First-principles data

Calculations on a neutral Ga vacancy (site 2 of 2) in CsGaSe2 [C2] (32-atom cell, from the pure elements) with r2SCAN+rVV10 (remark: doubtful: it includes the strain energy of another functional's geometry) yield a formation enthalpy of 4.12 eV.
With HSE06, we obtain for a neutral I vacancy (2-fold site) in monoclinic BrI2PZn3 [Pm, no. 6] (pure-element reservoirs, 28-atom supercell) a formation enthalpy of 2.90 eV.
With optB88-vdW, we obtain for a neutral Ti vacancy (site 1 of 2) in trigonal Se10Sn2TaTi2 [P3m1, no. 156] (pure-element reservoirs, 45-atom supercell) (remark: doubtful: it includes the strain energy of another functional's geometry) a formation enthalpy of 5.04 eV.
With r2SCAN+SOC, we obtain for a neutral B vacancy in hexagonal BTeZr2 [P63/mmc, no. 194] (pure-element reservoirs, 32-atom supercell) a formation enthalpy of 2.02 eV.
Calculations on a neutral Au vacancy in BaAuCu [P-6m2] (24-atom cell, from the pure elements) with PBEsol yield a formation enthalpy of 1.57 eV.
Calculations on a neutral Rh vacancy (10-fold site) in trigonal B2GeLa3Rh9 [P-3m1, no. 164] (pure-element reservoirs, 30-atom supercell) with r2SCAN+D3(BJ)-ATM yield a formation enthalpy of 0.23 eV.
With LDA, we obtain for a neutral Rh vacancy (site 1 of 3) in triclinic Ir2Rh3 [P-1, no. 2] (supercell size: 30 atoms, chemical potential limit: Rh-rich) (remark: doubtful: it includes the strain energy of another functional's geometry) a formation enthalpy of 2.67 eV.
With AM05, we obtain for a neutral Au vacancy in rhombohedral Ag2AuInSc4 [R-3m, no. 166] (pure-element reservoirs, 32-atom supercell) (remark: doubtful: it includes the strain energy of another functional's geometry) a formation enthalpy of 2.85 eV.
With PBEsol, we obtain for a neutral N vacancy (3-fold site) in orthorhombic Mg2N4SrW [Pmn21, no. 31] (pure-element reservoirs, 32-atom supercell) (remark: doubtful: a label or description may not fit the structure that was computed) a formation enthalpy of 3.71 eV.
With LDA, we obtain for neutral interstitial B in rhombohedral AgBaZn2 [R-3m, no. 166] (pure-element reservoirs, 32-atom supercell) (remark: doubtful: it includes the strain energy of another functional's geometry) a formation enthalpy of 1.88 eV.
With HSE06, we obtain for a neutral Y vacancy (next to 1 Au and 2 Ge) in Y8AuGe5 [I-4] (28-atom cell, from the pure elements) (remark: doubtful: it includes the strain energy of another functional's geometry) a formation enthalpy of 2.68 eV.
Calculations on a neutral Rb vacancy (site 1 of 2) in orthorhombic PbRb4SnZn2 [Amm2, no. 38] (pure-element reservoirs, 32-atom supercell) with r²SCAN yield a formation enthalpy of 1.07 eV.